First-principles data

| crystal | space group | system | theory | remark | result | measured |
|---|---|---|---|---|---|---|
| Ni2PdIn3 | Cmmm | - | PET-OMat-S (machine-learned potential) | - | shear modulus (Hill average) 43.33 GPa; Young's modulus (Hill average) 113.8 GPa; Poisson's ratio (Hill average) 0.313; longitudinal speed of sound in a polycrystal 4.354 km/s; transverse speed of sound in a polycrystal 2.271 km/s; elastic Debye temperature 284.9 K | - |
| Zr₂HF | P4̄m2 | - | MACE-MPA-0 (machine-learned potential) | doubtful: it relaxed to a cell whose proportions differ from the given one's by over 8% | shear modulus (Hill average) 26.23 GPa; Young's modulus (Hill average) 73.44 GPa; elastic constant C11 159.5 GPa; elastic constant C12 83.25 GPa; elastic constant C13 120.0 GPa; elastic constant C33 146.1 GPa | - |
| In2GaN3 | P3m1 | - | PBE | doubtful | shear modulus (Hill average) 58.38 GPa; Young's modulus (Hill average) 152.6 GPa; elastic constant C11 219.4 GPa; elastic constant C12 91.18 GPa; elastic constant C13 73.85 GPa; elastic constant C33 270.2 GPa | - |
| NbTaNa₂O₆ | R3 | - | SevenNet-l3i5 (machine-learned potential) | - | shear modulus (Hill average) 51.71 GPa; Young's modulus (Hill average) 133.9 GPa; elastic constant C11 198.2 GPa; elastic constant C12 71.32 GPa; elastic constant C13 66.17 GPa; elastic constant C33 179.4 GPa | - |
| In₄SbAs₃ | P4̄3m | - | PET-MAD-S 1.6 (machine-learned potential) | - | shear modulus (Hill average) 22.58 GPa; Young's modulus (Hill average) 59.12 GPa; elastic constant C11 70.59 GPa; elastic constant C12 42.19 GPa; elastic constant C44 30.80 GPa; Poisson's ratio (Hill average) 0.309 | - |
| InGaAlP3 | P3m1 | on the lattice of InGaAlAs3 | PET-OMat-S (machine-learned potential) | - | shear modulus (Hill average) 36.09 GPa; Young's modulus (Hill average) 82.24 GPa; elastic constant C11 88.35 GPa; elastic constant C12 16.00 GPa; elastic constant C13 8.46 GPa; elastic constant C33 99.62 GPa | - |
| AlB₃N₂As₂ | P3m1 | - | GFN1-xTB (tight binding) | - | shear modulus (Hill average) 81.63 GPa; Young's modulus (Hill average) 210.8 GPa; elastic constant C11 269.1 GPa; elastic constant C12 156.7 GPa; elastic constant C13 65.65 GPa; elastic constant C33 399.4 GPa | - |
| SnPbLa₂O₆ | R3̄ | - | MACE-MPA-0+D3(BJ) (machine-learned potential) | - | shear modulus (Hill average) 36.59 GPa; Young's modulus (Hill average) 95.77 GPa; elastic constant C11 180.1 GPa; elastic constant C12 99.55 GPa; elastic constant C13 39.54 GPa; elastic constant C33 97.44 GPa | - |
| Cs2PbGeI6 | Fm-3m | - | PET-OMat-S+D3(BJ) (machine-learned potential) | - | shear modulus (Hill average) 9.72 GPa; Young's modulus (Hill average) 25.05 GPa; elastic constant C11 45.46 GPa; elastic constant C12 6.90 GPa; elastic constant C44 5.91 GPa; Poisson's ratio (Hill average) 0.289 | - |
| In3As2Sb | P3m1 | - | PBEsol | doubtful: the k-mesh, or the interpolation on it, may be too coarse | shear modulus (Hill average) 20.94 GPa; Young's modulus (Hill average) 55.14 GPa; elastic constant C11 79.74 GPa; elastic constant C12 40.72 GPa; Poisson's ratio (Hill average) 0.317; Vickers hardness (empirical estimate) 3.162 GPa | - |
| CdI2-type MgI₂ | P3̄m1 | - | PET-OMat-S+D3(BJ) (machine-learned potential) | - | shear modulus (Hill average) 11.41 GPa; Young's modulus (Hill average) 28.25 GPa; elastic constant C11 51.55 GPa; elastic constant C12 12.32 GPa; elastic constant C13 5.26 GPa; elastic constant C33 24.94 GPa | - |
| CaNa2ZrS4 | Pc | - | SevenNet-l3i5 (machine-learned potential) | - | shear modulus (Hill average) 24.30 GPa; Young's modulus (Hill average) 62.69 GPa | - |
| SnAl₂SrO₆ | R3 | - | MACE-MPA-0 (machine-learned potential) | - | shear modulus (Hill average) 80.08 GPa; Young's modulus (Hill average) 204.6 GPa; elastic constant C11 314.6 GPa; elastic constant C12 120.4 GPa; elastic constant C13 63.60 GPa; elastic constant C33 269.4 GPa | - |
| LiBr | P6₃/mmc | - | r2SCAN | - | shear modulus (Hill average) 16.87 GPa; Young's modulus (Hill average) 42.25 GPa; energy relative to the rocksalt structure 10.92 meV/atom; Poisson's ratio (Hill average) 0.252; longitudinal speed of sound in a polycrystal 3.822 km/s | LiBr (Fm-3m): longitudinal speed of sound = 3.62 km/s (298 K); LiBr (NaCl structure, Fm-3m): shear modulus = 15.02 GPa (polycrystal, 298 K, Voigt-Reuss-Hill average of single-crystal constants, from single-crystal elastic constants), Young's modulus = 37.67 GPa (polycrystal, 298 K, Voigt-Reuss-Hill average of single-crystal constants, from single-crystal elastic constants), Poisson's ratio = 0.255 (polycrystal, 298 K, Voigt-Reuss-Hill average of single-crystal constants, from single-crystal elastic constants) |
| Sn2SSe | R-3m | - | LDA | - | shear modulus (Hill average) 34.23 GPa; Young's modulus (Hill average) 86.61 GPa; elastic constant C11 105.5 GPa; elastic constant C12 31.29 GPa; elastic constant C13 48.15 GPa; elastic constant C33 87.13 GPa | - |
| Sc2AsPO8 | I-4m2 | - | SevenNet-0+D3(BJ) (machine-learned potential) | - | shear modulus (Hill average) 67.28 GPa; Young's modulus (Hill average) 176.4 GPa; elastic constant C11 253.6 GPa; elastic constant C12 65.10 GPa; elastic constant C13 110.6 GPa; elastic constant C33 352.8 GPa | - |
| hexagonal La₂O₃ | P3̄m1 | - | CHGNet 0.3.0 (machine-learned potential) | - | shear modulus (Hill average) 17.34 GPa; Young's modulus (Hill average) 49.52 GPa; elastic constant C11 168.8 GPa; elastic constant C12 120.6 GPa; elastic constant C13 84.46 GPa; elastic constant C33 133.8 GPa | - |
| AgCuIn4 | I422 | - | MACE-MPA-0 (machine-learned potential) | - | shear modulus (Hill average) 11.93 GPa; Young's modulus (Hill average) 33.33 GPa; elastic constant C11 73.26 GPa; elastic constant C12 46.88 GPa; elastic constant C13 41.85 GPa; elastic constant C33 75.36 GPa | - |
| GaRbF₄ | I4̄m2 | keeping the CsGaF₄ lattice | LDA | - | shear modulus (Hill average) 7.31 GPa; Young's modulus (Hill average) 18.45 GPa; elastic constant C11 29.19 GPa; elastic constant C12 11.25 GPa; elastic constant C13 5.47 GPa | - |
| Al₄P₃As | P4̄m2 | - | AM05 | - | shear modulus (Hill average) 44.59 GPa; Young's modulus (Hill average) 112.7 GPa; elastic constant C11 147.7 GPa; elastic constant C12 32.07 GPa; elastic constant C13 59.20 GPa | - |
| Hf₃Si₃N₈ | R3 | - | PET-OMat-S (machine-learned potential) | - | shear modulus (Hill average) 78.69 GPa; Young's modulus (Hill average) 202.8 GPa; elastic constant C11 231.7 GPa; elastic constant C12 96.42 GPa; elastic constant C13 111.8 GPa; elastic constant C33 377.2 GPa | - |
| PtNiPd₂Ge₄ | Pm | - | SevenNet-0 (machine-learned potential) | - | shear modulus (Hill average) 19.86 GPa; Young's modulus (Hill average) 56.57 GPa; Poisson's ratio (Hill average) 0.424; longitudinal speed of sound in a polycrystal 3.895 km/s; transverse speed of sound in a polycrystal 1.416 km/s; elastic Debye temperature 190.5 K | - |
| Sn₂RbSb₃O₁₂ | R3̄ | - | MACE-MPA-0 (machine-learned potential) | - | shear modulus (Hill average) 21.67 GPa; Young's modulus (Hill average) 52.21 GPa; elastic constant C11 43.59 GPa; elastic constant C12 9.29 GPa; elastic constant C13 23.27 GPa; elastic constant C33 94.67 GPa | - |
| SnSi₇ | Amm2 | keeping the GeSi₇ lattice | PBEsol | - | shear modulus (Hill average) 50.83 GPa; Young's modulus (Hill average) 131.6 GPa; Poisson's ratio (Hill average) 0.295; longitudinal speed of sound in a polycrystal 7.370 km/s; transverse speed of sound in a polycrystal 3.976 km/s; elastic Debye temperature 483.9 K | - |